Formula & Case & Method & Remark & Result \\
\hline
monolayer PtTe₂ stacked on monolayer HfS₂ & - & HSE06 with r2SCAN's spin-orbit shift & unreliable, as it has next to no gap & calculated Eg(HfS₂) 2.007 eV; calculated Eg(PtTe₂) 0.646 eV \\
BiAl0.5Lu0.5O3/KTa0.5Nb0.5O3 on SrTiO3(001) & - & a dielectric-dependent hybrid + spin-orbit coupling & this method failed a lab check: barrier for electrons & Ec(KTa₀.₅Nb₀.₅O₃) - Ec(BiAl₀.₅Lu₀.₅O₃) -0.501 eV \\
Zr₂InN (0001) (P6₃/mmc)/MgS (100) (Fm-3m) contact & - & r2SCAN+rVV10 with HSE06 band edges & this method failed a lab check: a barrier's change between two metals on one substrate & n-type Schottky barrier 0.07 eV; p-type Schottky barrier 3.77 eV \\
ZrO₂ (110) (Fm-3m) (distorted by relaxation)/NiAl (110) (Pm-3m) & - & r2SCAN+rVV10 & it rests on a soft mode; an idealized interface; this method failed its lab check & inverse interface capacitance (electronic and ionic response) 1.0 m²/F; relaxed-ion interfacial contribution to the equivalent oxide thickness 0.4 angstrom \\
Pm-3m MgPd(110) on R-3m KPrO2(10-14) & - & r2SCAN+rVV10 with HSE06 band edges & this method failed a lab check: a barrier's change between two metals on one substrate; 4f levels left out & n-type Schottky barrier 2.13 eV; p-type Schottky barrier 2.89 eV \\
Sr₂Sn (001) (Pnma)/HfSe₂ (0001) (P-3m1) & - & r2SCAN+rVV10 & - & work of separation per unit area 0.87 J/m2; shortest interfacial contact distance 2.95 angstrom; interface dipole -2.41 eV \\
CuAlS₂ (110) (I-42d)/CuCl (110) (F-43m) heterostructure & - & r2SCAN+rVV10 with HSE06 band edges & this method missed its lab check & Ev(CuAlS₂) - Ev(CuCl) -0.18 eV; Ec(CuAlS₂) - Ec(CuCl) 0.59 eV \\
N_Si substitutional impurity at the NiSi₂(110)∥Si(110) interface & areal density 1.59 × 10¹⁴ cm⁻² & DFT-HSE06 & another sort of site lies lower; a lone dopant may differ; an idealized interface; the same calculation in r2SCAN failed its lab check & E_seg (relative to bulk NiSi₂) -1.26 eV \\
Tl (0001)/LiTaO₃ (10−10) interface & - & r2SCAN+rVV10 & - & equilibrium interface separation deq 2.03 angstrom \\
Ti₃AlN (100) (Pm-3m)/PbTe (100) (Fm-3m) & - & r2SCAN+rVV10 & this method failed a lab check: work of separation & work of separation per unit area 1.39 J/m2 \\
TiSe₂/PbI₂ monolayer & - & r2SCAN+rVV10 & - & unrelaxed separation energy per unit area 0.195 J/m2; interfacial separation d_int 3.537 angstrom; work function Φ of the contact 5.511 eV; vacuum-level shift ΔE_vac upon sheet adsorption -0.139 eV \\
VN (100) (Fm-3m)/LaOF (001) (P4/nmm) & - & r2SCAN+rVV10 & this method failed a lab check: work of separation & work of separation per unit area 0.99 J/m2 \\
VSb2 on H-terminated diamond(110) & - & DFT-r2SCAN & - & interface energy E_int -0.37 J/m2 \\
monolayer WS₂ stacked on monolayer ZrNI & - & HSE06 with r2SCAN's spin-orbit shift & - & calculated Eg(ZrNI) 1.168 eV; calculated Eg(WS₂) 2.044 eV \\
Se-doped PdGe(001)/Ge(111) interface (Se on Ge site) & areal density 1.2 × 10¹⁴ cm⁻² & DFT-r2SCAN & an idealized interface; this method failed its lab check & n-type Schottky barrier ΦBn 0.28 eV; hole Schottky barrier height 0.07 eV \\
Ir(111) on MgF2(101) (rutile structure) & - & r2SCAN+rVV10 & - & equilibrium interface separation deq 2.33 angstrom \\